DFT results

According to r2SCAN+rVV10, single-atom Fe on a free-standing graphene monolayer with a C divacancy (saddle-point geometry for through-sheet diffusion) (remark: the spin state depends on the k-mesh) has a Hirshfeld atomic spin moment, Fe of 3.22 μ_B and a net spin moment of 4 μ_B.